We ran detailed balance with unit sticking on RPBE//rev-vdW-DF2 on Al(CH3)2F adsorbate on Al-terminated γ-TiAl (110) (remark: the same calculation in rev-vdW-DF2 missed its lab check on binding energies) and found that its log10 of the thermal desorption rate constant k_des in s⁻¹ at 200 °C is 11.6, its log10 of the thermal desorption rate constant k_des in s⁻¹ at 300 °C is 12.7 and its log10 of the thermal desorption rate constant k_des in s⁻¹ at 400 °C is 13.5.

When B-doped wurtzite Al0.67Sc0.33N with B on 2.08% of cation sites (zero pressure, one Al31Sc16BN48 SQS) is calculated with DFT (r2SCAN) (remark: not checked against measurements), the a lattice parameter is 3.265 Å and the lattice constant c is 4.977 Å.

When a Zr atom (in C8H26N4Zr; bonded to 4 N, and to 2 O of the surface) of reacted Zr(NMe2)4 (turned into C8H26N4Zr (with H2 from the slab, on O)) on α-cristobalite SiO2(101) with 4.9 Q³ silanols/nm² (surface coverage 0.61 nm⁻²) is calculated with HSE06 ΔSCF on r2SCAN+rVV10 geometries (remark: not checked against measurements; other products may be lower; less sure for a transition metal in a compound), the core-level Zr 3d5/2 binding-energy shift (relative to Zr bonded to 4 N in gaseous Zr(NMe2)4) is 1.76 eV.

We ran r2SCAN+rVV10 on the reaction [C6H17N2Si]* + Ti(NMe2)4 → NMe2* + [C6H17N2Si]Ti(NMe2)3* (Ti(NMe2)4 = tetrakis(dimethylamido)titanium) at a full inhibitor layer of bis(dimethylamino)dimethylsilane (bound by SiMe2(NMe2)2 → SiC6H17N2* + ½ H2; 1.9 per nm²), less one molecule per cell, on clean Ru(0001) surface (A = 1.57 nm² per cell) (remark: not checked against measurements; from a constrained structure, not a true saddle) and found that its energy of the transition state with respect to the separated reactants is 1.37 eV and its Ea from the adsorbed state is 2.56 eV.

When the reaction MoOCl4 → MoOCl3* + Cl* on a-Al2O3 with 7.2 F/nm² (cell footprint 1.11 nm², gas pressure set to 10 Pa) is calculated with transition-state theory on ωB97M-V//r2SCAN+rVV10 (remark: r2SCAN+rVV10 missed its lab check on sticking probabilities; includes a rearrangement of the surface; one patch of a glass that a learned potential made; the slab has a lower form; with estimated vibrations), the log10 of the first-order rate constant for reaction of the adsorbed species, in s⁻¹, at 250 °C is 6.6.

When FE ZrO2(111) (Pca2_1) between (111)-oriented copper plates with no voltage across them (6-cation-layer monodomain film, abrupt interfaces, face-centered cubic copper strained to match, cubic fluorite as the polarization reference) is calculated with r2SCAN+rVV10 (remark: not checked against measurements), the bulk-averaged out-of-plane polar cation–anion offset Δz_bulk is 0.17 Å.

When a bismuth substitutional (Bi_Rh) in Rh (#225) is calculated with PBEsol + defect scattering theory, the dρ_0/dc (c → 0) is 3.75 μΩ cm per at.%.

When CH3CCN(CH3)CH3 adsorbed on the Al/Ni-terminated NiAl(110) surface is calculated with r2SCAN+rVV10//rev-vdW-DF2 (remark: the same calculation in rev-vdW-DF2 missed its lab check on binding energies), the Gibbs free energy change on adsorption (harmonic) at 200 °C and 10 Pa is -1.00 eV, the Gibbs free energy change on adsorption (harmonic) at 300 °C and 10 Pa is -0.68 eV and the Gibbs free energy change on adsorption (harmonic) at 400 °C and 10 Pa is -0.36 eV.

We ran transition-state theory on optB88-vdW//r2SCAN+rVV10 on SnCl4 adsorbed on a-Si3N4 with 4.3 NH2/nm² and 4.3 NH/nm² (A = 1.16 nm² per cell) (remark: not checked against measurements; one patch of a glass that a learned potential made; the slab has a lower form) and found that its Arrhenius activation energy of molecular desorption at 250 °C is 1.46 eV, its log10 k_des (k_des in s⁻¹) for desorption of the intact molecule at 150 °C is 0.4, its log10 k_des (k_des in s⁻¹) for desorption of the intact molecule at 250 °C is 3.8, its log10 k_des (k_des in s⁻¹) for desorption of the intact molecule at 350 °C is 6.0 and its log10 k_des (k_des in s⁻¹) for desorption of the intact molecule at 450 °C is 7.6.

When a cobalt substitutional (Co_C) in cubic diamond (C) (q = +1) is calculated with HSE06 (partly with r2SCAN force constants) + T-matrix (remark: not checked against measurements; from a small supercell, whose images affect the defect strongly), the resonance frequency for phonon scattering is 7.8 THz.

We ran binary-encounter-Bethe (BEB) theory on Hartree-Fock orbitals with an ωB97M-V threshold on gaseous Ru(MeCp)(NH2) (name: amido(methylcyclopentadienyl)ruthenium) (remark: not checked against measurements; Hartree-Fock's electronic state may differ from DFT's) and found that its electron-impact ionisation rate coefficient for Maxwellian electrons at kT = 2 eV is 1.2e-15 m³/s, its electron-impact ionisation rate coefficient for Maxwellian electrons at kT = 3 eV is 7.1e-15 m³/s, its electron-impact ionisation rate coefficient for Maxwellian electrons at kT = 5 eV is 3.6e-14 m³/s and its electron-impact ionisation rate coefficient for Maxwellian electrons at kT = 10 eV is 1.6e-13 m³/s.

We ran hybrid DFT (HSE06) on a carbon interstitial defect (C_i) in polar orthorhombic ZrO2 and found that its shortest C–O bond length, q = +4 is 1.27 Å, its shortest C–O bond length, q = +2 is 1.30 Å, its shortest C–O bond length, q = 0 is 1.30 Å, its shortest C–O bond length, q = -1 is 1.37 Å and its shortest C–O bond length, q = -2 is 1.38 Å.

We ran DFT (PBEsol) on a TiO2/HfO2 superlattice (rutile phase, (001) stacking) (period of 3 + 3 cation planes, relaxed to zero stress, space group Pm, axes a ≤ b referred to the ideal rutile cell) (remark: the same calculation in r2SCAN+rVV10 missed its lab check; functionals give different space groups; the cell is polar, so this may be a frozen ferroelectric's response; undoped rutile TiO2 comes out much too soft) and found that its polar soft-mode frequency ωSM along a is 72 1/cm, its soft phonon frequency for polarization along b is 82 1/cm, its soft-mode frequency ωs in the c direction is 90 1/cm, its soft-mode fraction of the ionic dielectric tensor component ε_ion,aa is 0.20, its fractional soft-mode contribution to ε_ion along b is 0.15 and its soft-mode fraction of the ionic dielectric tensor component ε_ion,cc is 0.20.

When V_Mo–V_Al complex in AlMo3 (#223) is calculated with DFT (r2SCAN) (remark: not checked against measurements), the binding energy (positive means attraction) for Al vacancy and Mo vacancy is -0.05 eV.

We ran r2SCAN with a full core hole on an O atom (neighbours Ga at 1.86 Å (which has 5 O), Ga at 1.86 Å (4 O), In at 2.26 Å (6 O), In at 2.53 Å (7 O)) in non-crystalline In-Ga oxide of metal composition In:Ga = 1:1 (quenched, defect-free, sample ID 4, 1 eV broadening applied, energy calibrant: measured ZnO peak) (remark: such values missed their lab check; a learned potential made the glass) and found that its photon energy at which the O K-edge absorption cross section first reaches 0.25 Mb is 532.49 eV, its center of gravity of the O K-edge absorption from 528 to 548 eV is 538.73 eV, its energy of the 1st of 3 peaks in the oxygen K-edge X-ray absorption spectrum is 534.5 eV, its position of the 2nd of 3 oxygen K-edge absorption peaks is 536.0 eV and its energy of the 3rd of 3 absorption maxima at the oxygen K edge is 541.5 eV.

We ran TASK on an O vacancy near the interface of SiO2 on Si0.5Ge0.5(001) strained to Si (5.6 Å into the amorphous SiO2 from interface 2, at a site bonded to 2 Si) (remark: one site in one model; shallow levels aren't counted) and found that its stable charge state q for EF anywhere in the Si0.5Ge0.5 band gap is 0.00 e.